First-principles data

compound & space group & system & method & remark & result \\
\hline
Zr3Pd4Bi3As & I222, orthorhombic & - & PET-OMAD-S (machine-learned potential) & - & shear sound speed (polycrystalline) 1.880 km/s; Θ_D (elastic) 222.0 K \\
BaZnGe & P63/mmc, hexagonal & under biaxial strain of +2.4% in the (0001) plane, other dimensions fixed & MACE-MPA-0 (machine-learned potential) & without LO-TO splitting & highest phonon wavenumber at q = 0 (without LO–TO splitting) 141 1/cm \\
BaSrFe2N6 & Fm-3m, cubic & - & r²SCAN & doubtful & K_0 129 GPa \\
RbMg4PAs2 & P4/mmm & - & r²SCAN & - & reciprocal of the direction-averaged inverse hole effective mass 0.743 m0 \\
bcc V & - & [111] axis strained uniaxially by -1.5% & BLYP & - & ρλ along the c-axis 3.525 10⁻¹⁶ Ω m²; strain-induced change in total energy 0.173 meV atom⁻¹; longitudinal stress in uniaxial tension (+) or compression (−) -0.309 GPa \\
NbCo5 & Cmmm, orthorhombic & in the NbIr5 lattice & LDA & - & density of states within about 0.2 eV of the Fermi energy 1.441 states/eV per atom; spin polarization near the Fermi level -62.92 %; highest spin moment of any atom 1.554 μ_B \\
Zr2TiPdSi4 & Pm & - & GGA-PBEsol & - & E_form -0.73 eV per atom \\
Sc6InGa2S3 & C2/m, monoclinic & - & HSE & - & E_form -1.31 eV per atom \\